Simulation summary

Task: estimate the RPBE result for SrIrIn2 (010) [Cmcm, No. 63] (slab: large).
Answer: Ead of C using RPBE 3.20 eV, RPBE adsorption energy of CH3 0.72 eV and E_ads(C) − E_ads(CH3) (RPBE) 2.48 eV

Q: What does RPBE give for the (100) surface of WRu2Os [Ama2] (slab: large)?
A: The Ead of N using RPBE is -1.20 eV, the Ead of O using RPBE is -0.80 eV and the ΔE_N* − ΔE_O* (RPBE) is -0.40 eV.

Q: What does r2SCAN+rVV10 give for anti-Th3P4-type La4Sb3?
A: The density ρ is 6.75 g/cc, the energy relative to competing phases is -1 meV atom⁻¹, the atomisation energy per atom is 4.93 eV/atom and the density of states at the Fermi level is 1.14 per eV per atom.

Task: estimate the HSE result for ScTaO4 [P-421m].
Answer: computed Eg 4.80 eV

Task: estimate the r²SCAN result for SmRhIn [P-62m, No. 189].
Answer: K0 103 GPa

Task: estimate the GGA-PBEsol result for Hf3GaB3Sb2 [P321, No. 150].
Answer: formation energy from the elements -0.64 eV/atom

Task: estimate the RPBE result for Pd2ZnSi [P2_1, No. 4].
Answer: Ead of H using RPBE 0.00 eV, RPBE adsorption energy of CO -0.78 eV and E_ads(H) − E_ads(CO) (RPBE) 0.78 eV

Task: estimate the the study of a defect (r2SCAN, against HSE06's band edges, with one trapped carrier's self-interaction removed) result for Li on Zn's site in Rb12Zn17SnS24 [C2].
Answer: dopant E_form (mid-gap Fermi level) -0.14 eV

Q: What does r²SCAN give for Y2(O2)3 [P-1]?
A: The K0 is 139 GPa.

Q: What does HSE give for Sr3U2N6 [C2/m]?
A: The computed Eg is 2.56 eV.

Task: estimate the r²SCAN result for Ba4Cu5Ag (100) [C2/m, No. 12].
Answer: work function Φ 2.48 eV

Q: What does r2SCAN+rVV10 give for Sc5As4Se [Immm, No. 71]?
A: The K0 is 94 GPa.